Calculations on the tetragonal FePtCu$_{2}$(100) surface in I$\bar{4}$m2, #119 (film thickness 7.4 Å) with vdW-DF-C09 yield a density of states within about 0.2 eV of the Fermi level of 0.805 states/eV per atom, a spin polarisation near the Fermi level of -66.62 % and a largest spin moment on one atom of 3.204 μB.
With PBEsol, we obtain for tetragonal YSc$_{4}$ in I4/mmm, #139 a density of states within about 0.2 eV of the Fermi level of 1.811 states/eV per atom, a shear modulus (Hill average) of 24.19 GPa, a Young's modulus (Hill average) of 62.66 GPa, an elastic constant C11 of 91.31 GPa, an elastic constant C12 of 18.82 GPa and an elastic constant C13 of 42.84 GPa.
Calculations on the monoclinic TiWO$_{3}$(001) surface in C2/m, #12 (film thickness 13.3 Å) with HSE06 yield a density of states within about 0.2 eV of the Fermi level of 0.212 states/eV per atom.
With r2SCAN+SOC, we obtain for the tetragonal Ta$_{4}$NbC$_{4}$(001) surface in I4/m, #87 (film thickness 4.4 Å) a density of states within about 0.2 eV of the Fermi level of 0.500 states/eV per atom.
With HSE06, we obtain for a thin (11$\bar{2}$0)-oriented layer of IrCu$_{3}$Al$_{6}$ (~8 Å thick, outermost Al replaced by Co) a density of states within about 0.2 eV of the Fermi level of 0.295 states/eV per atom, a spin polarisation near the Fermi level of -6.34 % and a largest spin moment on one atom of 2.138 μB.
With HSE06, we obtain for the orthorhombic Au$_{2}$InSn(100) surface in Pmmn, #59 (film thickness 8.5 Å) a density of states within about 0.2 eV of the Fermi level of 0.385 states/eV per atom.
With r2SCAN, we obtain for the monoclinic Rb$_{4}$Hg$_{2}$O(110) surface in C2/m, #12 (film thickness 4.1 Å) a density of states within about 0.2 eV of the Fermi level of 0.661 states/eV per atom.
Calculations on tetragonal Ti$_{3}$Pd$_{4}$ in I4/mmm, #139 with r2SCAN yield a density of states within about 0.2 eV of the Fermi level of 0.906 states/eV per atom.